{"compound": "Pca2₁ ZrO2 with 6.25% Er on cation sites, compensated by vacancies on 1.56% of O sites", "system": "(111) film, +2% epitaxial strain, one Zr30Er2O63 SQS supercell", "method": "r2SCAN+rVV10", "effective coordination number around Er": 6.4, "average bond distance of Er to its bonded neighbors [Å]": 2.268, "effective coordination number around Zr": 6.5, "average bond distance of Zr to its bonded neighbors [Å]": 2.151, "effective coordination number around O": 3.3, "average bond distance of O to its bonded neighbors [Å]": 2.156}
{"compound": "t-HfO2:Er (P42/nmc) with 6.25% Er on the cation sublattice and 1.56% charge-compensating V_O on the O sublattice", "system": "+2% biaxial strain relative to the polar phase's (111) plane, lowest-energy orientation for this phase, one Hf30Er2O63 SQS cell", "method": "r2SCAN+rVV10", "remark": "the tetragonal cell is distorted, and is tetragonal only on average", "effective coordination number around Er": 7.5, "average bond distance of Er to its bonded neighbors [Å]": 2.317, "effective coordination number around Hf": 6.5, "average bond distance of Hf to its bonded neighbors [Å]": 2.132, "effective coordination number around O": 3.4, "average bond distance of O to its bonded neighbors [Å]": 2.142}
{"compound": "t-HfO2:Er (P42/nmc) with 12.5% Er on the cation sublattice and 3.12% charge-compensating V_O on the O sublattice", "system": "stress-free, Hf28Er4O62 SQS supercell, one configuration", "method": "r2SCAN+rVV10", "remark": "the tetragonal cell is distorted, and is tetragonal only on average", "effective coordination number around Er": 7.7, "average bond distance of Er to its bonded neighbors [Å]": 2.323, "effective coordination number around Hf": 6.7, "average bond distance of Hf to its bonded neighbors [Å]": 2.135, "effective coordination number around O": 3.5, "average bond distance of O to its bonded neighbors [Å]": 2.153}
{"compound": "vacancy-compensated Er-doped Hf0.5Zr0.5O2 (monoclinic, P21/c) with 6.25% Er on cation sites and 1.56% vacancies on O sites", "system": "-2% biaxial strain relative to the polar phase's (001) plane, lowest-energy orientation for this phase, one Hf15Zr15Er2O63 SQS cell", "method": "r2SCAN+rVV10", "effective coordination number around Er": 6.7, "average bond distance of Er to its bonded neighbors [Å]": 2.237, "effective coordination number around Hf": 6.5, "average bond distance of Hf to its bonded neighbors [Å]": 2.104, "effective coordination number around Zr": 6.5, "average bond distance of Zr to its bonded neighbors [Å]": 2.118}